Simulation summary

compound & case & method & remark & result \\
\hline
near-interfacial H_i defect in an a-La$_{2}$O$_{3}$/a-SiO$_{2}$ stack & distance to interface 1 = 5.5 Å, in a-La$_{2}$O$_{3}$, local coordination 1 La + 1 O at q = +2, 4 La at q = -1 & r2SCAN & one site in one model; a metastable level in HSE06; the glass itself may hold the carrier; includes a wider rearrangement of the stack; the H stays a proton, with its electrons on the stack's own atoms; not converged with the cell's size; its depth differs with its charge; the same calculation in HSE06 missed its lab check & +1/0 trap level above the valence band edge of amorphous La$_{2}$O$_{3}$ 3.69 eV \\
V_O with 2 added H near the a-La$_{2}$O$_{3}$/a-HfO$_{2}$ interface & in the amorphous HfO$_{2}$, 0.5 Å away from interface 1 & TASK & one site in one model; the passivant doesn't stay bonded at the defect; includes a wider rearrangement of the stack; its depth differs with its charge; the same calculation in HSE06 missed its lab check & +4/+2 trap level above the valence band edge of amorphous La$_{2}$O$_{3}$ 1.72 eV \\